Calculated properties

Calculations on CoFeGe2O6 (C2/c) (at 600 K) with r²SCAN+U yield a phonon frequency below which 50% of the heat is carried for a grain size of 100 nm of 79 cm^-1 and a phonon frequency below which 90% of the heat is carried for a grain size of 100 nm of 226 cm^-1.
Calculations on FeAl₂ (Fddd, no. 70) (T = 600 K) with r2SCAN meta-GGA yield a phonon frequency below which 50% of the heat is carried for a grain size of 100 nm of 146 cm^-1 and a phonon frequency below which 90% of the heat is carried for a grain size of 100 nm of 320 cm^-1.
Calculations on BaSr₅O₆ (C2/m, no. 12) (T = 300 K) with r2SCAN meta-GGA yield a phonon frequency below which 50% of the heat is carried for a grain size of 100 nm of 70 cm^-1 and a phonon frequency below which 90% of the heat is carried for a grain size of 100 nm of 191 cm^-1.
Calculations on BaCaMgAsP (Cmc2₁, no. 36) (T = 300 K) with r²SCAN+rVV10 yield a phonon frequency below which 50% of the heat is carried for a grain size of 100 nm of 60 cm^-1 and a phonon frequency below which 90% of the heat is carried for a grain size of 100 nm of 184 cm^-1.
Calculations on CoPt₂O₆ (P3̄1m, no. 162) (T = 300 K) with r²SCAN+U yield a phonon frequency below which 50% of the heat is carried for a grain size of 100 nm of 108 cm^-1 and a phonon frequency below which 90% of the heat is carried for a grain size of 100 nm of 216 cm^-1.
Calculations on orthorhombic perovskite terbium cobaltite (T = 300 K) with r²SCAN+U yield a phonon frequency below which 50% of the heat is carried for a grain size of 100 nm of 85 cm^-1 and a phonon frequency below which 90% of the heat is carried for a grain size of 100 nm of 298 cm^-1.
With r²SCAN+rVV10, we obtain for ZnBeTe₂ (P4̄m2, no. 115) (T = 600 K) a phonon frequency below which 50% of the heat is carried for a grain size of 100 nm of 66 cm^-1 and a phonon frequency below which 90% of the heat is carried for a grain size of 100 nm of 106 cm^-1.
With r2SCAN meta-GGA, we obtain for beta-magnesium sulphate (T = 300 K) a phonon frequency below which 50% of the heat is carried for a grain size of 100 nm of 86 cm^-1 and a phonon frequency below which 90% of the heat is carried for a grain size of 100 nm of 213 cm^-1.
With r2SCAN meta-GGA, we obtain for Gd₆WO₁₂ (R3̄, no. 148) (T = 300 K) a phonon frequency below which 50% of the heat is carried for a grain size of 100 nm of 60 cm^-1 and a phonon frequency below which 90% of the heat is carried for a grain size of 100 nm of 218 cm^-1.
Calculations on Ba2Ru3O10 (C2/m) (at 600 K) with r2SCAN meta-GGA yield a phonon frequency below which 50% of the heat is carried for a grain size of 100 nm of 63 cm^-1 and a phonon frequency below which 90% of the heat is carried for a grain size of 100 nm of 384 cm^-1.
With r²SCAN+U, we obtain for MnFeSi2O6 (C2/c) (at 300 K) a phonon frequency below which 50% of the heat is carried for a grain size of 100 nm of 92 cm^-1 and a phonon frequency below which 90% of the heat is carried for a grain size of 100 nm of 379 cm^-1.
With r²SCAN+rVV10, we obtain for Rb₂K₂BeAs₂ (R3̄m, no. 166) (T = 300 K) a phonon frequency below which 50% of the heat is carried for a grain size of 100 nm of 37 cm^-1 and a phonon frequency below which 90% of the heat is carried for a grain size of 100 nm of 80 cm^-1.
Calculations on scandium dioxide (C2/m, no. 12) (T = 300 K) with r2SCAN meta-GGA yield a phonon frequency below which 50% of the heat is carried for a grain size of 100 nm of 182 cm^-1 and a phonon frequency below which 90% of the heat is carried for a grain size of 100 nm of 344 cm^-1.
With r2SCAN meta-GGA, we obtain for V₅S₆ (P3̄1c, no. 163) (T = 600 K) a phonon frequency below which 50% of the heat is carried for a grain size of 100 nm of 88 cm^-1 and a phonon frequency below which 90% of the heat is carried for a grain size of 100 nm of 176 cm^-1.
With r²SCAN+rVV10, we obtain for BaMnBiF (P4/nmm, no. 129) (T = 300 K) a phonon frequency below which 50% of the heat is carried for a grain size of 100 nm of 47 cm^-1 and a phonon frequency below which 90% of the heat is carried for a grain size of 100 nm of 100 cm^-1.
With r²SCAN+rVV10, we obtain for aluminum antimonide (P4₂/mnm, no. 136) (T = 300 K) a phonon frequency below which 50% of the heat is carried for a grain size of 100 nm of 64 cm^-1 and a phonon frequency below which 90% of the heat is carried for a grain size of 100 nm of 113 cm^-1.
Calculations on Al(TeO₃)F (P2₁/c, no. 14) (T = 600 K) with r2SCAN meta-GGA yield a phonon frequency below which 50% of the heat is carried for a grain size of 100 nm of 81 cm^-1 and a phonon frequency below which 90% of the heat is carried for a grain size of 100 nm of 308 cm^-1.
Calculations on MgCdS2 (Cm) (at 300 K) with r2SCAN meta-GGA yield a phonon frequency below which 50% of the heat is carried for a grain size of 100 nm of 53 cm^-1 and a phonon frequency below which 90% of the heat is carried for a grain size of 100 nm of 149 cm^-1.
With r2SCAN meta-GGA, we obtain for LaIn(AsO4)2 (I-4) (at 600 K) a phonon frequency below which 50% of the heat is carried for a grain size of 100 nm of 85 cm^-1 and a phonon frequency below which 90% of the heat is carried for a grain size of 100 nm of 434 cm^-1.
With r²SCAN+rVV10, we obtain for CsNdS₂ (P6₃/mmc, no. 194) (T = 600 K) a phonon frequency below which 50% of the heat is carried for a grain size of 100 nm of 55 cm^-1 and a phonon frequency below which 90% of the heat is carried for a grain size of 100 nm of 116 cm^-1.
Calculations on UVSe3 (Pnma) (at 300 K) with r2SCAN meta-GGA yield a phonon frequency below which 50% of the heat is carried for a grain size of 100 nm of 51 cm^-1 and a phonon frequency below which 90% of the heat is carried for a grain size of 100 nm of 143 cm^-1.
Calculations on ZnMnSeS (R3m) (at 300 K) with r2SCAN meta-GGA yield a phonon frequency below which 50% of the heat is carried for a grain size of 100 nm of 62 cm^-1 and a phonon frequency below which 90% of the heat is carried for a grain size of 100 nm of 132 cm^-1.
With r2SCAN meta-GGA, we obtain for zirconium monosulfide (P4/nmm, no. 129) (T = 600 K) a phonon frequency below which 50% of the heat is carried for a grain size of 100 nm of 95 cm^-1 and a phonon frequency below which 90% of the heat is carried for a grain size of 100 nm of 253 cm^-1.
With r²SCAN+U, we obtain for Y₄CoCr₃O₁₂ (P1̄, no. 2) (T = 300 K) a phonon frequency below which 50% of the heat is carried for a grain size of 100 nm of 96 cm^-1 and a phonon frequency below which 90% of the heat is carried for a grain size of 100 nm of 284 cm^-1.
With r2SCAN meta-GGA, we obtain for Sr₂CaRhO₆ (P2₁/c, no. 14) (T = 600 K) a phonon frequency below which 50% of the heat is carried for a grain size of 100 nm of 60 cm^-1 and a phonon frequency below which 90% of the heat is carried for a grain size of 100 nm of 284 cm^-1.
Calculations on GaAlTeO₆ (P4₂nm, no. 102) (T = 300 K) with r2SCAN meta-GGA yield a phonon frequency below which 50% of the heat is carried for a grain size of 100 nm of 132 cm^-1 and a phonon frequency below which 90% of the heat is carried for a grain size of 100 nm of 293 cm^-1.
Calculations on K₄Hf₅O₁₂ (P3̄m1, no. 164) (T = 600 K) with r2SCAN meta-GGA yield a phonon frequency below which 50% of the heat is carried for a grain size of 100 nm of 64 cm^-1 and a phonon frequency below which 90% of the heat is carried for a grain size of 100 nm of 272 cm^-1.
Calculations on ZnGeTeO₆ (P312, no. 149) (T = 600 K) with r2SCAN meta-GGA yield a phonon frequency below which 50% of the heat is carried for a grain size of 100 nm of 95 cm^-1 and a phonon frequency below which 90% of the heat is carried for a grain size of 100 nm of 374 cm^-1.
Calculations on Na2Zn(SeO4)2·2H2O (P-1) (at 300 K) with r2SCAN meta-GGA yield a phonon frequency below which 50% of the heat is carried for a grain size of 100 nm of 61 cm^-1 and a phonon frequency below which 90% of the heat is carried for a grain size of 100 nm of 173 cm^-1.
Calculations on MnSc2S4 (C2/m) (at 600 K) with r2SCAN meta-GGA yield a phonon frequency below which 50% of the heat is carried for a grain size of 100 nm of 77 cm^-1 and a phonon frequency below which 90% of the heat is carried for a grain size of 100 nm of 260 cm^-1.
With r²SCAN+rVV10, we obtain for BiAuO₂ (P2₁/m, no. 11) (T = 600 K) a phonon frequency below which 50% of the heat is carried for a grain size of 100 nm of 41 cm^-1 and a phonon frequency below which 90% of the heat is carried for a grain size of 100 nm of 225 cm^-1.
Calculations on CuAlBr4 (P-42c) (at 300 K) with r²SCAN+rVV10 yield a phonon frequency below which 50% of the heat is carried for a grain size of 100 nm of 28 cm^-1 and a phonon frequency below which 90% of the heat is carried for a grain size of 100 nm of 60 cm^-1.